DFT results

MgSe (space group R3m)
functional: PBEsol
minimum optical phonon frequency ω<sub>min</sub> at the Γ point (imaginary modes negative): 35.06 1/cm
orientationally averaged electronic relative permittivity ε<sub>r</sub>,∞: 4.756
direction-averaged n(0): 2.181
birefringence (n<sub>e</sub> − n<sub>o</sub>): 0.024
experiment: MgSe (rock salt, Fm-3m): refractive index = 2.44 (at 589 nm); MgSe (rock-salt, Fm-3m): electronic permittivity = 5.95

ZnSc<sub>2</sub>Ta<sub>3</sub> (space group P4/mmm)
functional: HSE06
E<sub>f</sub>: 0.16 eV per atom

GaHg<sub>2</sub>KSe<sub>4</sub> (space group I-4)
functional: HSE06
E<sub>f</sub>: -0.58 eV per atom

sodium scandium fluoride Na2ScF5 (space group Immm), at 6 GPa
functional: PBEsol
volume per atom: 12.9 A^3/atom